First-principles data

Q: What does HSE give for TiLa2SrO6 in C2/m?
A: The calculated band gap is 4.7 eV.

Task: estimate the r²SCAN result for SnCdNa2S4 in I-4.
Answer: calculated band gap 2.5 eV

Q: What does HSE give for CuScBaTe3 in Cmcm?
A: The calculated band gap is 0.9 eV.

Task: estimate the Hartree-Fock result for GaZn2CuTe4 in I-42m.
Answer: calculated band gap 7.4 eV

Q: What does GGA-PBEsol give for In3Sc4N7 in R3m (ε_[0001] = -1.5%, uniaxial)?
A: The calculated band gap is 0.8 eV.

Task: estimate the LDA (VWN) result for ZnPd3Ag2 in P4/mmm.
Answer: calculated band gap 0.0 eV

Q: What does r2SCAN+D3(BJ) give for K2AuBi in Cmcm?
A: The calculated band gap is 1.2 eV.

Q: What does HSE give for InHCl in Immm?
A: The calculated band gap is 3.1 eV.

Task: estimate the HSE06+D3(BJ) result for H2InCl5 in P1 (lattice parameters set to H2GaCl5 values).
Answer: calculated band gap 4.9 eV

Task: estimate the DD-PBE0 result for TeAsI in P2_1/m.
Answer: calculated band gap 1.2 eV

Task: estimate the vdW-DF2 result for Ni6Ga4MgAl in I4/mmm.
Answer: calculated band gap 0.0 eV

Task: estimate the HSE result for Rh2CaB2 in Fddd.
Answer: calculated band gap 0.0 eV

Task: estimate the evGW0@r2SCAN result for AlRb2H5 in P4/mmm (lattice parameters set to Cs2AlH5 values).
Answer: calculated band gap 4.8 eV

Q: What does GW (G0W0@r2SCAN) give for AlSiCN in P3m1 (pressurized to 2 GPa)?
A: The calculated band gap is 4.7 eV.

Task: estimate the HISS result for MoTa5 in Cmmm.
Answer: calculated band gap 0.0 eV

Task: estimate the HISS result for CuTa2Hf in P4/mmm.
Answer: calculated band gap 0.0 eV

Q: What does HSE give for Mn2Sr2BaO8 in R3m?
A: The calculated band gap is 3.4 eV.

Q: What does LDA give for Zn5CdTe6 in P-4m2?
A: The calculated band gap is 0.8 eV.

Task: estimate the HSE result for Ga3Cd3Sb3SeS2 in Cm.
Answer: calculated band gap 0.9 eV

Task: estimate the HSE result for MgZn4Se5 in I-4m2 (on the lattice of MgZn4S5).
Answer: calculated band gap 3.3 eV

Q: What does DD-RSH-CAM give for Al2SiS in I-42d?
A: The calculated band gap is 1.7 eV.

Q: What does PBEsol+DMFT give for CuGaW2O6 in R3 (+1.6% biaxial strain in the (0001) plane)?
A: The calculated band gap is 0.0 eV.

Q: What does vdW-DF3-opt1 give for Al4In2P3As3 in P3m1 ((0001) biaxial strain, ε∥ = +2%, ε⊥ = 0)?
A: The calculated band gap is 0.7 eV.

Q: What does M06-2X give for Cu2CdSnS2Se2 in C2?
A: The calculated band gap is 3.7 eV.

Q: What does WC give for WNb2 in I4/mmm?
A: The calculated band gap is 0.0 eV.

Task: estimate the WC result for Ga2Te2S in Cc.
Answer: calculated band gap 1.3 eV

Q: What does HSE give for AlLu2ScO6 in C2/m?
A: The calculated band gap is 5.6 eV.

Q: What does HSE give for InAsO4 in Cmmm?
A: The calculated band gap is 1.9 eV.

Q: What does HSE give for GaAu2Zr in I4/mmm?
A: The calculated band gap is 0.0 eV.

Q: What does ωB97X give for TaTlK2Se4 in I-42m (-2.4% (001) biaxial strain)?
A: The calculated band gap is 7.3 eV.

Task: estimate the HSE result for ScCd2Ge in P4/mmm (lattice parameters set to Mg2ScGe values).
Answer: calculated band gap 0.0 eV

Q: What does HISS give for TiWN in P2/m (lattice parameters set to WMoN values)?
A: The calculated band gap is 0.0 eV.